Simulation summary

We ran r2SCAN+U on Cr2IrNb3O12 (I41md, No. 109) and found that its cell volume per atom is 11 A^3/atom.